Crystal  Symmetry  System  Functional  Result
Cd1 Te4 Zn3  P3m1, trigonal  -  DFT (PBE)  density 5.460 g/cm³; mean distance to the nearest neighbour 2.698 Å; lattice constant a 4.435 Å; lattice constant c 14.62 Å; mean distance from the Te site to its 4 nearest neighbours 2.726 Å
Ba1 Mo2 O6 Sr1  P4/mmm, tetragonal  -2.4% biaxial strain in the (001) plane  PET-OMat-S (machine-learned potential)  energy relative to the unstrained cell 10.75 meV/atom; mean in-plane stress, positive in tension -5.902 GPa